Calculated properties

SnZnCu2SeTe3 (Cm), (010) surface plane, thickness t = 8.5 Å / r2SCAN / surface energy σ 0.49 J/m2
CoFe2 (I4/mmm), (110) surface plane, thickness t = 7.9 Å / HSE06 (remark: doubtful: it includes the strain energy of another functional's geometry) / surface energy σ 2.55 J/m2